Simulation summary

formula	space group	functional	R at λ = 450 nm [%]	R at λ = 550 nm [%]	R at λ = 633 nm [%]	R at λ = 650 nm [%]
Bi5 In1 Nb3	P6/mmm	r2SCAN+rVV10	53	51	48	48